According to DD-PBE0 on HSE06 geometries, Fe on Ga's site next to interstitial Be in wurtzite GaN [P63mc] (charge +1, spin 2, about Cs symmetry, nucleus: Ga with 4 N at 1.92 to 1.96 Å, 3.15 Å from the atom with the most spin, mean of 2 alike) (remark: the isotropic part lacks core polarization) has an isotropic hf interaction constant a of ⁶⁹Ga of 12.0 MHz and an axial hyperfine coupling constant b of ⁶⁹Ga (with A∥ = a + 2b) of 1.21 MHz.

According to DD-PBE0 on HSE06 geometries, the (Mg_{Ga}–Mg_{Ga}) defect complex in monoclinic gallia (charge 0, spin 1, on the Ga site with 4 O at a mean 1.84 Å and the Ga site with 6 O at a mean 2.00 Å, about C1 symmetry, nucleus: Ga with 4 O at 1.81 to 1.90 Å, 4.82 Å from the atom with the most spin) (remark: the isotropic part lacks core polarization) has an isotropic hf interaction constant a of ⁶⁹Ga of -32.7 MHz and an axial hyperfine coupling constant b of ⁶⁹Ga (with A∥ = a + 2b) of 0.44 MHz.

According to PBEsol on HSE06 geometries, the (V_{Ga}–Te_{P}) defect complex in cubic gallium(III) phosphide (charge +1, spin 3/2, about C3v symmetry, nucleus: Ga with 4 P at 2.35 to 2.37 Å, 2.36 Å from the atom with the most spin, mean of 3 alike) (remark: the ground state is unsure; not a gapped ground state in this method; the isotropic part lacks core polarization) has an isotropic hf interaction constant a of ⁶⁹Ga of -7.33 MHz and an axial hyperfine coupling constant b of ⁶⁹Ga (with A∥ = a + 2b) of 1.55 MHz.

According to PBEsol on HSE06 geometries, Zr on Ga's site in zinc-blende GaAs [F-43m] (charge 0, spin 1/2, about D2 symmetry, nucleus: Ga with 4 As at 2.44 to 2.46 Å, 4.06 Å from the atom with the most spin, mean of 4 alike) (remark: the isotropic part lacks core polarization) has an isotropic hf interaction constant a of ⁶⁹Ga of 183 MHz and an axial hyperfine coupling constant b of ⁶⁹Ga (with A∥ = a + 2b) of 2.87 MHz.